Relaxed structures from a DFT study of interstitial In near the interface of amorphous HfO2 on amorphous In3GaZn2O8

They can include metastable forms and reference structures, such as a clean host or a free molecule. Learned potentials proposed many of the starting structures, and made any amorphous part.

A periodic cell (Ga10Hf40In31O160Zn20, charge +1), relaxed in r2SCAN:
261
Lattice="11 0 0 0 11 0 0 0 26.6804" pbc="T T T"
O 6.036 8.239 0.165
O 4.394 5.646 0.381
In 1.737 9.216 0.383
O 5.216 10.954 0.478
O 3.473 8.179 0.737
Ga 0.84 4.081 0.788
In 9.566 1.829 0.916
O 10.545 5.408 0.967
Zn 5.129 1.822 1.143
O 0.371 7.787 1.227
O 7.043 5.181 1.432
Zn 6.915 7.223 1.542
O 8.845 7.316 1.632
O 7.466 9.721 1.553
In 9.608 9.357 1.835
O 0.586 2.603 1.927
In 4.913 9.413 1.958
O 0.697 10.194 1.963
In 1.846 0.94 2.109
O 1.945 5.009 2.059
In 3.662 6.426 2.143
O 3.597 2.096 2.44
In 8.91 5.241 2.36
O 9.284 0.419 2.47
O 6.474 2.204 2.536
Zn 5.946 4.058 2.51
Ga 0.739 6.43 2.47
Zn 7.273 0.346 2.563
O 9.155 3.177 2.733
O 5.376 7.523 2.832
O 3.15 10.329 2.908
O 2.139 7.3 3.333
Zn 3.047 3.719 3.359
O 4.603 4.941 3.51
O 5.756 10.591 3.604
O 10.522 5.866 3.727
Zn 4.246 0.769 3.839
In 1.565 9.204 3.769
O 10.268 9.062 3.92
Zn 7.817 2.456 3.985
In 10.995 3.38 3.973
O 0.735 1.243 4.227
O 7.875 5.585 4.226
In 9.976 0.11 4.519
In 5.741 6.528 4.709
In 9.235 7.342 4.694
O 8.004 0.635 4.89
O 1.86 3.821 4.864
O 7.272 8.026 4.939
In 6.629 9.868 5.391
O 3.516 1.319 5.47
O 9.754 3.59 5.616
O 7.029 3.055 5.654
Ga 8.054 4.619 5.841
O 3.837 6.855 5.761
O 1.871 9.184 5.823
In 1.552 1.309 6.213
In 2.591 5.213 6.255
O 6.286 5.427 6.366
O 4.739 9.672 6.403
O 10.705 0.088 6.503
O 9.877 7.985 6.55
Ga 3.378 8.408 6.619
Ga 4.24 0.394 6.907
In 7.618 1.413 6.926
Zn 5.464 3.538 6.871
Zn 0.303 9.205 6.967
O 7.499 10.35 7.212
O 5.564 1.537 7.413
O 8.806 5.357 7.38
O 0.957 5.558 7.432
O 3.781 4.148 7.52
In 10.517 3.997 7.662
O 2.689 0.355 7.862
O 0.828 2.322 7.91
Ga 9.09 7.102 7.912
O 9.043 2.319 8.066
Zn 6.419 6.01 8.161
O 2.936 8.074 8.411
In 10.295 0.589 8.547
O 7.49 7.579 8.718
O 6.332 4.027 8.78
O 0.489 9.764 8.85
Zn 1.353 6.697 8.964
In 7.009 9.7 9.106
O 10.337 7.032 9.266
Zn 5.412 1.304 9.434
Zn 2.084 2.027 9.361
In 2.599 9.918 9.472
In 4.328 4.42 9.566
O 4.93 10.381 9.569
O 7.274 1.155 9.73
O 9.044 10.036 9.711
In 7.989 3.311 9.77
O 9.978 4.251 9.772
O 5.307 6.372 9.758
O 3.97 2.416 9.884
O 2.64 5.636 10.146
Ga 10.463 8.795 10.237
O 10.404 1.246 10.488
In 3.715 7.347 10.638
O 2.257 0.51 10.735
O 1.268 7.941 10.672
Ga 9.719 5.916 10.757
In 6.941 7.074 11.047
O 1.619 3.005 11.132
O 7.933 5.26 11.156
O 6.606 9.114 11.154
In 8.547 0.551 11.275
O 9.088 7.661 11.326
O 3.468 9.161 11.503
In 10.581 3.069 11.606
Ga 5.092 10.121 11.567
Zn 0.703 0.381 11.815
O 8.466 2.692 11.784
In 3.519 1.943 11.929
O 4.04 4.095 12.037
In 2.013 4.835 12.022
O 10.742 9.694 12.004
O 10.825 5.265 12.117
O 5.391 0.903 12.212
O 5.209 6.856 12.464
In 1.31 8.368 12.708
Zn 8.055 4.238 12.905
O 10.735 1.486 13.116
In 9.076 8.777 13.108
O 8.07 10.709 13.086
Ga 4.955 5.171 13.182
O 2.157 6.467 13.358
O 2.584 1.002 13.558
O 5.153 9.852 13.616
O 1.149 3.86 13.829
O 6.404 4.263 13.799
O 10.662 7.582 13.879
Zn 5.75 8.032 14.017
O 7.622 7.715 14.09
Hf 6.285 0.451 14.177
Hf 0.049 5.653 14.302
Zn 3.353 10.389 14.345
O 9.266 4.6 14.368
O 2.262 8.828 14.494
Zn 9.675 0.713 14.64
Hf 1.11 2.029 14.615
O 4.274 5.356 14.917
O 5.216 2.03 15.043
Hf 2.996 6.997 15.255
O 0.351 10.898 15.297
O 7.959 0.588 15.4
Zn 8.258 6.848 15.646
O 10.413 2.425 15.692
O 4.764 7.992 15.724
Hf 5.775 4.062 15.756
O 1.513 5.693 15.862
O 2.461 2.414 16.094
O 5.679 10.766 16.084
O 10.017 6.089 16.163
O 2.984 10.755 16.349
O 7.461 2.987 16.372
Hf 9.277 3.945 16.351
O 6.824 5.635 16.462
Hf 1.228 9.786 16.649
Hf 4.247 1.305 16.712
O 2.1 7.883 16.912
O 7.597 8.108 17.113
Hf 5.675 9.014 17.224
Hf 7.705 1.091 17.293
O 4.588 3.525 17.314
O 0.091 4.227 17.544
Hf 0.612 6.499 17.568
O 10.639 8.383 17.579
O 9.375 10.83 17.683
Hf 1.954 3.398 17.759
O 8.683 4.876 18.136
O 5.815 1.377 18.168
O 9.159 2.282 18.22
Hf 7.066 6.086 18.444
Hf 8.822 8.989 18.474
O 7.048 10.184 18.49
O 1.037 10.717 18.518
O 3.266 1.956 18.573
O 5.341 7.458 18.554
O 2.268 5.074 18.724
O 4.48 9.945 18.661
O 0.817 2.27 19.101
Hf 10.249 0.815 19.241
Hf 5.139 2.995 19.358
Hf 10.051 3.93 19.368
O 6.151 4.676 19.42
O 10.803 5.997 19.511
O 1.913 7.558 19.493
O 8.286 7.336 19.602
Hf 3.87 8.25 19.77
Hf 2.327 0.822 19.956
In 0.401 8.873 20.057
Hf 5.933 10.905 20.124
O 8.913 10.477 20.235
O 6.758 2.082 20.375
Hf 1.754 5.786 20.62
O 4.378 1.068 20.658
O 9.604 2.289 20.692
O 8.719 4.739 20.694
O 3.855 6.452 20.696
O 2.474 9.889 20.665
O 0.546 4.068 21.018
O 0.425 0.465 21.064
O 5.057 9.189 21.102
O 4.346 3.653 21.163
Hf 9.491 6.531 21.212
Hf 7.593 3.352 21.693
O 2.242 1.832 21.821
Hf 0.211 2.401 21.995
O 0.369 6.778 21.959
O 6.852 10.521 22.009
Hf 8.79 9.854 22.125
O 8.336 7.913 22.246
Hf 4.593 5.482 22.291
O 6.62 5.092 22.406
O 2.467 5.538 22.539
Hf 4.159 2.178 22.647
Hf 1.825 10.258 22.574
O 10.701 9.552 22.916
O 6.262 2.275 23.054
O 8.968 2.739 23.132
O 9.083 5.575 23.076
O 2.323 8.5 23.127
Hf 5.427 9.395 23.135
O 5.249 7.313 23.177
O 3.857 10.935 23.158
O 4.222 4.001 23.656
Hf 7.354 6.619 23.779
Hf 1.49 6.805 23.753
O 8.815 0.037 23.89
O 0.441 3.144 23.866
O 1.008 0.423 24.023
O 7.016 8.671 24.394
Hf 7.594 1.647 24.479
Hf 9.727 4.295 24.542
O 3.296 1.927 24.647
O 6.1 0.123 24.719
Hf 10.438 10.21 24.86
O 0.089 5.881 24.995
O 3.011 6.233 24.992
O 4.233 9.203 24.969
O 5.91 5.787 25.069
Hf 4.108 0.171 25.374
Hf 1.21 1.934 25.371
O 8.064 3.44 25.373
O 0.58 8.504 25.378
O 8.521 6.181 25.479
Hf 3.905 4.238 25.615
Hf 4.613 7.297 25.678
O 10.591 3.171 26.23
O 9.187 9.122 26.189
Hf 7.154 9.884 26.183
O 10.842 0.615 26.258
O 2.193 3.513 26.347
Zn 6.812 4.557 26.309
O 7.987 0.867 26.399
O 5.337 3.072 26.39
Hf 10.11 7.086 26.368
O 2.443 0.283 26.611

A periodic cell (Ga10Hf40In31O160Zn20, charge +3), relaxed in r2SCAN:
261
Lattice="11 0 0 0 11 0 0 0 26.6804" pbc="T T T"
In 1.746 9.247 0.335
O 4.382 5.723 0.378
O 5.118 0.015 0.561
Ga 0.815 4.11 0.781
O 3.483 8.23 0.758
O 10.486 5.399 0.947
In 9.6 1.881 1.003
Zn 5.083 1.896 1.145
O 0.429 7.77 1.189
O 7.001 5.296 1.452
Zn 6.908 7.378 1.49
O 7.416 9.685 1.544
O 8.854 7.352 1.606
In 9.592 9.404 1.847
O 0.551 2.639 1.926
O 0.67 10.217 1.916
In 1.831 0.973 2.033
O 1.939 5.054 2.02
In 4.863 9.493 1.992
In 3.658 6.489 2.163
Zn 7.221 0.436 2.364
O 3.543 2.17 2.405
In 8.877 5.274 2.365
O 9.231 0.427 2.501
Zn 5.946 4.134 2.532
Ga 0.745 6.453 2.477
O 6.412 2.284 2.558
O 9.12 3.212 2.77
O 5.384 7.6 2.793
O 3.112 10.407 2.903
Zn 3.022 3.782 3.335
O 2.125 7.339 3.351
O 4.588 5.006 3.509
O 5.758 10.71 3.552
O 10.504 5.898 3.708
In 1.519 9.255 3.696
Zn 4.231 0.868 3.793
O 10.249 9.085 3.912
Zn 7.761 2.461 3.998
In 10.972 3.409 3.984
O 0.679 1.279 4.217
O 7.872 5.615 4.247
In 9.934 0.134 4.518
In 5.772 6.577 4.682
In 9.236 7.369 4.694
O 1.835 3.9 4.825
O 7.989 0.695 4.932
O 7.287 8.087 4.882
In 6.633 9.934 5.298
O 3.474 1.381 5.43
O 9.749 3.622 5.632
O 3.836 6.888 5.645
O 7.017 3.106 5.685
O 1.855 9.332 5.73
Ga 8.062 4.653 5.868
In 1.524 1.239 6.172
In 2.589 5.27 6.207
O 4.735 9.707 6.297
O 6.309 5.515 6.381
Ga 3.352 8.459 6.44
O 10.679 0.048 6.49
O 9.917 7.938 6.563
Ga 4.218 0.411 6.808
Zn 5.455 3.6 6.833
In 7.588 1.426 6.937
Zn 0.337 9.177 6.937
O 7.447 10.349 7.171
O 5.525 1.556 7.36
O 8.828 5.317 7.446
O 0.979 5.543 7.446
O 3.786 4.215 7.486
In 10.561 3.974 7.632
O 2.707 0.335 7.841
O 0.822 2.263 7.893
Ga 9.188 7.038 7.939
O 9.035 2.319 8.067
Zn 6.362 6.083 8.177
O 2.822 8.088 8.161
In 10.294 0.593 8.491
O 6.301 4.107 8.785
O 7.574 7.532 8.751
O 0.44 9.728 8.848
Zn 1.517 6.722 8.918
In 6.98 9.612 9.009
Zn 5.355 1.249 9.317
Zn 2.143 1.926 9.287
O 10.469 7.062 9.326
In 2.585 9.795 9.38
In 4.312 4.461 9.525
O 8.971 10.047 9.638
O 4.915 10.285 9.567
O 7.204 1.176 9.673
In 7.963 3.331 9.708
O 3.991 2.416 9.844
O 9.995 4.237 9.752
O 5.26 6.505 9.82
O 2.677 5.636 10.182
Ga 10.324 8.842 10.157
O 10.391 1.141 10.458
O 1.756 8.08 10.647
O 2.345 0.382 10.692
Ga 9.744 5.882 10.73
In 6.972 7.059 11.02
O 1.635 2.909 11.078
In 3.744 7.294 11.069
In 8.461 0.525 11.189
O 7.959 5.235 11.152
O 6.739 9.138 11.152
O 9.102 7.633 11.305
In 10.583 2.991 11.475
Ga 5.23 10.14 11.468
Zn 0.743 0.325 11.718
O 8.469 2.64 11.696
In 3.58 1.877 11.855
O 10.791 9.59 11.915
O 4.074 4.024 12.021
In 2.045 4.733 11.972
O 3.75 9.193 12.009
O 10.884 5.238 12.068
O 5.456 0.812 12.297
O 5.353 6.745 12.556
In 1.289 8.279 12.672
Zn 7.989 4.136 12.832
O 10.858 1.498 13.03
In 9.102 8.74 13.087
O 8.233 10.738 13.088
Ga 4.981 5.05 13.197
O 2.489 6.51 13.167
O 2.664 0.97 13.498
O 1.254 3.871 13.813
O 6.385 4.083 13.822
O 10.703 7.455 13.822
Zn 3.548 10.249 13.813
O 5.476 9.799 13.943
O 7.702 7.638 14.083
Zn 5.82 7.921 14.091
Hf 10.924 5.46 14.188
Hf 6.438 0.426 14.267
O 9.258 4.321 14.261
Zn 9.729 0.729 14.452
O 2.292 8.77 14.483
Hf 1.21 2.008 14.555
O 4.242 5.231 14.924
O 5.216 1.925 15.136
O 0.459 10.917 15.119
Hf 2.988 6.842 15.177
O 8.151 0.464 15.45
O 10.488 2.348 15.617
O 1.429 5.696 15.727
Zn 8.211 6.779 15.662
Hf 5.753 3.913 15.767
O 4.683 7.866 15.764
O 9.888 5.809 16.024
O 3.39 10.688 16
Hf 1.673 9.871 16.149
O 2.427 2.23 16.2
Hf 9.247 3.725 16.339
O 7.423 2.813 16.421
O 6.834 5.488 16.387
O 5.992 10.844 16.357
Hf 4.357 1.228 16.848
O 1.837 7.896 17.002
O 7.475 7.988 17.114
Hf 5.584 8.967 17.205
Hf 7.725 0.893 17.334
O 4.508 3.442 17.343
Hf 0.343 6.134 17.427
O 0.113 4.058 17.533
O 10.207 7.894 17.542
Hf 2.097 3.313 17.833
O 9.321 10.642 17.949
O 8.72 4.775 18.123
O 9.252 2.163 18.179
O 1.222 10.68 18.212
O 5.902 1.33 18.379
Hf 7.048 5.971 18.36
O 4.256 9.866 18.534
O 5.349 7.446 18.585
Hf 8.66 8.773 18.595
O 3.342 1.874 18.709
O 2.145 5.169 18.666
In 0.715 8.75 18.651
O 6.996 10.015 18.682
O 0.922 2.171 19.071
Hf 10.483 0.757 19.166
Hf 10.047 3.772 19.427
O 6.036 4.704 19.352
Hf 5.143 2.993 19.494
O 10.767 5.966 19.527
O 8.161 7.121 19.64
Hf 3.998 8.261 19.827
O 1.828 7.842 20.06
O 10.173 9.033 20.118
Hf 6.068 0.018 20.218
Hf 2.494 0.729 20.2
O 6.758 2.242 20.545
Hf 1.617 5.757 20.628
O 9.793 2.035 20.667
O 8.69 4.554 20.702
O 3.778 6.445 20.7
O 4.447 1.097 20.812
O 0.537 0.17 20.911
O 0.484 4.024 21.035
O 5.221 9.233 21.121
O 2.751 9.874 21.06
O 4.305 3.703 21.219
Hf 9.354 6.398 21.214
O 7.581 10.737 21.406
Hf 0.735 9.15 21.592
O 2.226 1.94 21.782
Hf 7.502 3.44 21.96
O 0.191 7.008 21.962
Hf 0.231 2.204 22.149
O 8.106 7.665 22.176
O 6.474 5.179 22.432
Hf 4.453 5.522 22.362
O 2.294 5.615 22.549
Hf 4.127 2.21 22.745
Hf 3.939 9.247 22.836
Hf 8.207 9.558 22.804
O 10.221 9.411 22.949
O 8.956 5.418 23.066
O 2.027 8.568 23.068
O 4.233 0.145 23.242
O 6.196 2.369 23.246
O 8.915 2.642 23.248
O 4.82 7.414 23.32
O 4.06 4.064 23.711
O 0.55 0.699 23.753
O 0.435 3.306 23.832
Hf 7.318 6.591 23.851
Hf 1.383 6.787 23.89
O 7.238 8.66 24.344
O 8.63 10.958 24.328
O 3.177 1.9 24.632
Hf 9.715 4.269 24.598
Hf 7.52 1.732 24.717
Hf 10.495 10.277 24.86
O 6.149 0.226 24.963
O 5.798 5.824 25.029
O 10.988 5.892 25.008
O 3.841 9.267 24.966
O 2.867 6.279 25.082
Hf 1.152 1.934 25.302
O 0.567 8.508 25.331
Hf 4.141 0.216 25.381
O 8.014 3.556 25.465
O 8.478 6.241 25.485
Hf 3.845 4.301 25.679
Hf 4.532 7.381 25.668
O 10.57 3.147 26.207
Hf 7.252 9.937 26.171
O 10.855 0.615 26.283
O 5.298 3.098 26.347
O 2.137 3.533 26.325
O 9.265 9.177 26.279
Zn 6.725 4.666 26.352
Hf 10.062 7.135 26.426
O 2.38 0.32 26.555
O 6.053 8.3 26.647
O 7.926 1.014 26.673

A periodic cell (Ga10Hf40In31O160Zn20, charge +2, net moment 1 μB), relaxed in r2SCAN:
261
Lattice="11 0 0 0 11 0 0 0 26.6804" pbc="T T T"
O 4.342 5.665 0.344
In 1.772 9.202 0.415
O 5.208 10.958 0.459
O 3.58 8.23 0.704
Ga 0.828 4.09 0.789
In 9.572 1.837 0.944
O 10.5 5.387 0.911
Zn 5.117 1.836 1.154
O 0.419 7.744 1.195
O 7.026 5.2 1.398
Zn 6.92 7.268 1.429
O 7.339 9.679 1.513
O 8.86 7.33 1.569
O 0.555 2.605 1.903
In 9.609 9.338 1.852
O 1.939 5.024 2.047
In 4.926 9.478 2.023
O 0.702 10.18 1.959
In 3.684 6.441 2.138
In 1.808 0.952 2.179
In 8.895 5.257 2.345
O 9.251 0.37 2.446
O 3.572 2.121 2.418
O 6.458 2.209 2.535
Zn 5.981 4.077 2.543
Ga 0.765 6.445 2.492
Zn 7.269 0.336 2.562
O 9.134 3.183 2.725
O 5.422 7.543 2.742
O 3.153 10.358 2.924
O 2.176 7.333 3.312
Zn 3.048 3.741 3.371
O 4.607 4.972 3.496
O 5.766 10.635 3.643
O 10.521 5.865 3.706
Zn 4.267 0.837 3.83
In 1.579 9.22 3.814
O 10.28 9.048 3.921
Zn 7.809 2.459 3.99
In 10.973 3.42 3.981
O 0.719 1.27 4.211
O 7.866 5.601 4.21
In 9.981 0.1 4.534
In 5.758 6.56 4.686
In 9.241 7.347 4.725
O 8.02 0.658 4.9
O 1.853 3.83 4.874
O 7.273 8.055 4.919
In 6.652 9.892 5.428
O 3.515 1.371 5.453
O 7.016 3.082 5.649
O 9.74 3.629 5.629
Ga 8.044 4.647 5.844
O 3.86 6.88 5.755
O 1.892 9.172 5.862
In 1.552 1.4 6.201
In 2.595 5.243 6.25
O 6.288 5.461 6.362
O 4.753 9.705 6.428
O 10.741 0.119 6.51
O 9.868 8.035 6.572
Ga 3.412 8.42 6.639
Ga 4.239 0.437 6.875
In 7.626 1.453 6.925
Zn 5.459 3.571 6.862
Zn 0.318 9.231 6.985
O 7.531 10.387 7.238
O 5.568 1.563 7.412
O 8.799 5.398 7.388
O 0.955 5.6 7.422
O 3.774 4.167 7.522
In 10.512 4.039 7.662
O 2.7 0.43 7.855
O 0.824 2.37 7.924
Ga 9.089 7.138 7.93
O 9.04 2.353 8.088
Zn 6.422 6.046 8.157
O 2.964 8.108 8.447
In 10.306 0.618 8.538
O 7.49 7.609 8.746
O 6.332 4.067 8.782
O 0.512 9.788 8.876
Zn 1.338 6.707 8.966
In 7.025 9.734 9.12
O 10.34 7.065 9.285
Zn 5.404 1.323 9.408
Zn 2.106 2.078 9.35
In 2.619 9.992 9.439
In 4.333 4.457 9.557
O 4.911 10.396 9.597
O 7.261 1.174 9.746
O 9.064 10.056 9.732
In 7.984 3.344 9.771
O 9.984 4.293 9.785
O 5.303 6.41 9.768
O 3.989 2.454 9.898
O 2.642 5.66 10.144
Ga 10.485 8.818 10.252
O 10.419 1.263 10.484
In 3.687 7.42 10.561
O 2.285 0.546 10.739
O 1.28 7.929 10.709
Ga 9.723 5.948 10.777
In 6.938 7.106 11.042
O 1.63 3.036 11.143
O 7.936 5.291 11.17
O 6.614 9.149 11.172
In 8.556 0.578 11.262
O 9.097 7.688 11.349
In 10.591 3.093 11.566
O 3.47 9.175 11.589
Ga 5.091 10.139 11.561
Zn 0.717 0.397 11.787
O 8.484 2.717 11.788
In 3.537 1.975 11.927
In 2.012 4.883 12.012
O 10.774 9.71 12.033
O 4.024 4.123 12.062
O 10.824 5.293 12.153
O 5.392 0.897 12.251
O 5.242 6.878 12.495
In 1.338 8.394 12.733
Zn 8.076 4.268 12.898
O 10.762 1.505 13.103
In 9.096 8.802 13.115
O 8.091 10.736 13.076
Ga 4.976 5.191 13.169
O 2.139 6.486 13.424
O 2.596 1.022 13.555
O 5.194 9.856 13.696
O 1.172 3.902 13.839
O 6.406 4.233 13.771
O 10.683 7.61 13.93
Zn 5.756 8.02 14.044
O 7.638 7.773 14.123
Hf 6.337 0.439 14.166
Zn 3.38 10.403 14.248
Hf 0.062 5.674 14.328
O 9.237 4.684 14.407
Zn 9.707 0.729 14.603
Hf 1.121 2.073 14.575
O 2.258 8.864 14.573
O 4.302 5.363 14.926
O 5.233 2.008 15.041
Hf 2.988 6.943 15.284
O 0.363 10.907 15.322
O 8.018 0.563 15.39
Zn 8.281 6.806 15.591
O 10.421 2.454 15.659
Hf 5.794 4.031 15.714
O 4.732 7.997 15.764
O 1.546 5.605 15.925
O 2.47 2.382 16.087
O 10.045 6.137 16.225
O 5.817 10.812 16.196
Hf 9.251 3.929 16.348
O 3.09 10.75 16.33
O 7.459 2.934 16.367
O 6.883 5.584 16.408
Hf 1.386 9.788 16.527
Hf 4.29 1.343 16.722
O 2.03 7.841 16.921
O 7.509 8.075 17.094
Hf 5.626 9.013 17.235
Hf 7.675 1.026 17.271
O 4.601 3.518 17.282
O 0.059 4.183 17.559
Hf 0.61 6.425 17.635
Hf 1.942 3.413 17.702
O 9.32 10.751 17.72
O 10.654 8.317 17.972
O 8.649 4.788 18.149
O 5.801 1.376 18.228
O 9.165 2.2 18.196
Hf 7.056 6.05 18.388
Hf 8.75 8.885 18.448
O 1.077 10.642 18.499
O 3.257 2.014 18.574
O 5.324 7.462 18.59
O 2.224 5.088 18.724
O 4.442 9.946 18.686
O 7.083 10.166 18.658
O 0.81 2.199 19.026
Hf 10.305 0.75 19.183
Hf 5.107 3.037 19.377
Hf 10.014 3.797 19.362
O 6.088 4.716 19.387
O 10.76 5.888 19.534
O 8.326 7.207 19.558
O 1.857 7.549 19.551
Hf 3.876 8.221 19.826
Hf 2.352 0.841 19.942
In 0.539 9.034 19.952
Hf 5.862 10.941 20.106
O 9.52 9.76 20.29
O 6.696 2.134 20.416
Hf 1.67 5.74 20.64
O 4.32 1.111 20.674
O 9.634 2.065 20.654
O 8.672 4.555 20.682
O 2.485 9.861 20.657
O 3.803 6.452 20.764
O 0.496 0.345 21.014
O 0.46 3.978 21.044
O 5.04 9.209 21.137
O 4.321 3.699 21.189
Hf 9.431 6.338 21.197
O 2.2 1.822 21.804
Hf 7.468 3.362 21.788
O 0.285 6.927 21.831
O 6.962 10.559 21.827
Hf 0.15 2.282 22.038
O 8.278 7.707 22.127
Hf 8.689 9.637 22.348
O 6.53 5.119 22.388
Hf 4.51 5.524 22.394
O 2.322 5.536 22.538
Hf 1.893 10.309 22.584
Hf 4.107 2.199 22.653
O 10.65 9.476 22.927
O 6.19 2.275 23.122
O 8.935 2.67 23.107
O 9.016 5.453 23.055
O 2.317 8.531 23.108
Hf 5.466 9.434 23.134
O 3.855 10.962 23.133
O 5.273 7.374 23.268
O 4.095 3.999 23.649
Hf 1.428 6.866 23.747
Hf 7.338 6.599 23.782
O 0.906 0.501 23.909
O 0.414 3.143 23.852
O 8.821 0.02 23.968
O 7.302 8.827 24.054
Hf 7.594 1.64 24.504
Hf 9.745 4.254 24.549
O 3.27 1.907 24.638
O 6.127 0.081 24.674
O 0.043 5.892 24.941
O 2.987 6.28 24.893
O 4.279 9.222 24.919
Hf 10.473 10.206 24.875
O 5.825 5.687 24.996
O 8.05 3.453 25.347
Hf 4.12 0.177 25.392
Hf 1.203 1.93 25.372
O 8.49 6.233 25.442
O 0.605 8.494 25.372
Hf 3.905 4.228 25.622
Hf 4.584 7.296 25.66
Hf 7.219 9.903 26.144
O 10.584 3.151 26.209
O 9.214 9.148 26.206
O 10.853 0.614 26.252
O 5.319 3.031 26.346
O 2.168 3.534 26.322
Zn 6.79 4.55 26.295
O 7.973 0.893 26.422
Hf 10.104 7.083 26.371
O 2.423 0.239 26.534
O 6.272 8.105 26.468
